Simulation summary

Calculations on tris(dimethylamino)silane adsorbed on a full inhibitor layer of butanethiol (bound by BuSH → C4H9S* + ½ H2; 5.7 per nm²) on bare Ru(0001) (1.57 nm² cell) with optB88-vdW//r2SCAN+rVV10 (remark: not checked against measurements) yield an energy change on adsorption of the intact molecule (negative if bound) of -0.72 eV. With r2SCAN+rVV10, we obtain for bis(acetylacetonato)dioxomolybdenum adsorbed on a full inhibitor layer of butanethiol (bound by BuSH → C4H9S* + ½ H2; 6.1 per nm²), less one molecule per cell, on clean (110) surface of tungsten (lateral cell area: 1.48 nm²) (remark: not checked against measurements; the reference layer relaxed to a lower form) an energy change on adsorption of the intact molecule (negative if bound) of -0.92 eV. With RPBE//r2SCAN+rVV10, we obtain for tetrakis(ethylmethylamido)hafnium adsorbed on TiN(111) surface with a full O monolayer at bulk-continuation N sites, one in three O present as O-H (lateral cell area: 1.62 nm²) (remark: not checked against measurements) an energy change on adsorption of the intact molecule (negative if bound) of 0.82 eV. Calculations on bis(N,N'-diisopropylacetamidinato)cobalt adsorbed on amorphous SiO2 with 4.1 OH per 100 Å² of surface (lateral cell area: 1.45 nm²) with ωB97M-V//r2SCAN+rVV10 (remark: not checked against measurements; one patch of a glass that a learned potential made; the slab has a lower form) yield an energy change on adsorption of the intact molecule (negative if bound) of -1.58 eV. With optB88-vdW//r2SCAN+rVV10, we obtain for MoF6 adsorbed on (2×1)-O/Mo(110) with 1/2 ML of O at 3-fold sites (lateral cell area: 1.12 nm²) (remark: not checked against measurements; includes a rearrangement of the surface) an energy change on adsorption of the intact molecule (negative if bound) of -1.73 eV. Calculations on bis(ethylcyclopentadienyl)ruthenium adsorbed on a full inhibitor layer of butylphosphonic acid (bound by BuPO3H2 → PC4H10O3* + ½ H2; 5.4 per nm²), less one molecule per cell, on clean (111) surface of copper (lateral cell area: 1.48 nm²) with rev-vdW-DF2//r2SCAN+rVV10 (remark: not checked against measurements; the reference layer relaxed to a lower form) yield an energy change on adsorption of the intact molecule (negative if bound) of -0.49 eV. Calculations on (cyclopentadienyl)tris(dimethylamido)hafnium adsorbed on clean (111) surface of platinum (lateral cell area: 1.07 nm²) with RPBE//r2SCAN+rVV10 (remark: not checked against measurements; its electronic state is in doubt) yield an energy change on adsorption of the intact molecule (negative if bound) of 0.90 eV. Calculations on tetrakis(ethylmethylamido)hafnium adsorbed on amorphous InGaZnO4 with 6.9 OH per 100 Å² of surface (lateral cell area: 2.33 nm²) with HSE06-D3(BJ)//r2SCAN+rVV10 (remark: not checked against measurements; includes a rearrangement of the surface; one patch of a glass that a learned potential made; the adsorbed molecule has a nearly broken bond; the slab has a lower form) yield an energy change on adsorption of the intact molecule (negative if bound) of -2.55 eV.